* unsupported 2-cation-layer (010) slab cleaved from ferroelectric o-HfO2 (Pca21), polar axis c, bare: HSE06 on r2SCAN+rVV10 geometries (remark: not checked against measurements) surface energy γ (mean of both faces) 1.79 J/m2, E − E(bulk monoclinic P21/c) 1545.4 meV per cation, ΔE_bulk of the parent phase relative to the m-phase (P21/c) 72.4 meV per cation, absolute electrostatic potential energy difference between the vacuum regions on either side of the slab 0.01 eV
* titanium silicide TiSi2 (space group Fddd, no. 70), (111) surface, outer planes as cut: Ti/Si/Si/Si at depths of 0.0/0.3/1.3/1.5 Å, axes: 4.8 × 8.3 × 8.5 Å: optB88-vdW//rev-vdW-DF2 (remark: not checked against measurements; in this method the crystal is unstable against its neighbouring phases) surface energy γ 2.21 J/m2
* unsupported 10-cation-layer slab model of the rutile (P42/mnm) TiO2 (001) surface, at +2% biaxial strain, bare: one-shot HSE06 on r2SCAN+rVV10 orbitals and geometries (remark: not checked against measurements) surface energy γ (mean of both faces, relative to the equally strained crystal) 1.28 J/m2
* unsupported 6-cation-layer (100) slab cleaved from ferroelectric o-ZrO2 (Pca21), polar axis c, with 3 H2O taken up on each face per 26 Å² cell: one-shot HSE06 on r2SCAN+rVV10 orbitals and geometries (remark: the same calculation in r2SCAN+rVV10 missed its lab check) surface energy γ (mean of both faces, relative to the crystal and free H2O at 0 K) -0.30 J/m2, average adsorption energy E_ads per H2O molecule, referenced to the clean slab (negative if favourable) -0.894 eV
* a free-standing (111) film of 3 cation layers cut from polar orthorhombic (Pca21) Hf0.5Zr0.5O2, polar axis c, Hf and Zr in alternate planes, with 1 × (OH⁻ added on the positive face and H⁺ added on the negative face) per 45 Å² cell: LDA on r2SCAN+rVV10 geometries (remark: not checked against measurements) surface energy γ (mean of both faces, relative to the crystal and free H2O at 0 K) 1.14 J/m2, E − E_ref (ref.: bulk monoclinic P21/c with isolated H2O at 0 K) 581.6 meV per cation, ΔE_bulk of the parent phase relative to the m-phase (P21/c) 43.3 meV per cation, total-energy change per pair of compensating surface charges, relative to the bare film, with H2O consumed (negative if favored) -2.133 eV
* intermetallic CuAl(111) slab (space group C2/m, no. 12), outer planes as cut: Cu/Al/Al/Cu2 at depths of 0.0/0.7/0.8/1.1 Å, axes: 12.1 × 4.1 × 6.9 Å: r2SCAN+rVV10//rev-vdW-DF2 (remark: not checked against measurements) surface energy γ 1.86 J/m2
* WAl5 (space group P6322), (10-12) surface, outer planes as cut: Al2/Al2/Al2/AlW at depths of 0.0/0.5/1.0/1.5 Å: RPBE//rev-vdW-DF2 (remark: not checked against measurements) surface energy γ (at mid-range chemical potentials) 1.48 J/m2
* unsupported 4-cation-layer slab model of the rutile (P42/mnm) GeO2 (110) surface, 2×1 cell, with 5 H2O taken up on each face per 36 Å² cell: LDA on r2SCAN+rVV10 geometries (remark: the same calculation in r2SCAN+rVV10 missed its lab check) surface energy γ (mean of both faces, relative to the crystal and free H2O at 0 K) -1.70 J/m2, average adsorption energy E_ads per H2O molecule, referenced to the clean slab (negative if favourable) -1.332 eV